## WVB<sub>4</sub> (space group Pmmm), 1/1 superlattice
r²SCAN results
enthalpy of formation: -0.42 eV per atom

## Ga<sub>2</sub>Pu (space group P6/mmm)
PBEsol+SOC results
electronic density of states near the Fermi level (within about 0.4 eV): 1.741 states/eV per atom
largest local spin magnetic moment μ<sub>spin</sub>: 4.740 Bohr magnetons
largest orbital moment magnitude on any atom: 2.166 Bohr magnetons

## ordered Ba<sub>0.5</sub>Ca<sub>0.5</sub>Si<sub>2</sub> (space group P6/mmm), 1/1 superlattice
GGA-PBEsol results
enthalpy of formation: -0.38 eV per atom

## Ni<sub>6</sub>SnMn (space group P4/mmm), 2/2 superlattice
MACE-MPA-0 (machine-learned potential) results
enthalpy of formation: -0.15 eV per atom

## Li<sub>2</sub>RbTlSe<sub>2</sub> (space group P4mm)
MACE-MPA-0 (machine-learned potential) results
elastic stiffness constant C<sub>44</sub>: 1.40 GPa
maximum phonon frequency at Γ (simulation cell): 351.3 1/cm
Hill-averaged Poisson ratio: 0.369

## Cu<sub>2</sub>NaKTe<sub>2</sub> (space group P-3m1)
PBEsol+SOC results
direction-averaged hole mass m<sub>h</sub> (harmonic mean): 0.121 m₀

## YSeS (space group Pmmm), 1/1 superlattice
revTPSS results
enthalpy of formation: -1.75 eV per atom

## MnFeCo2Si2 (space group P21/c), 2 + 2 superlattice
r²SCAN results
electronic density of states near the Fermi level (within about 0.4 eV): 0.458 states/eV per atom
degree of spin polarisation around E<sub>F</sub>: -41.72 %
largest local spin magnetic moment μ<sub>spin</sub>: 3.361 Bohr magnetons

## Ni<sub>3</sub>RuFeCa (space group P6/mmm), 2/2 superlattice
SevenNet-0 (machine-learned potential) results
enthalpy of formation: 0.03 eV per atom

## GeScBiS<sub>2</sub>Te<sub>2</sub> (space group Imm2), 3/3 superlattice
r²SCAN results
V/N: 28.1 Å3/atom

## AuEuAs (space group P6<sub>3</sub>/mmc)
HSE results
remark: doubtful: it includes the strain energy of another functional's geometry
enthalpy of formation: -1.01 eV per atom

## Na<sub>2</sub>K<sub>2</sub>PoTe (space group P4/nmm), 2/2 superlattice
GGA-PBEsol results
elastic stiffness constant C<sub>33</sub>: 28.12 GPa
elastic stiffness constant C<sub>44</sub>: 8.61 GPa
median energy of optical transitions: 4.319 eV
Hill-averaged Poisson ratio: 0.270
polycrystalline longitudinal elastic wave velocity v<sub>l</sub>: 2.853 km/s
shear sound speed (polycrystalline): 1.601 km/s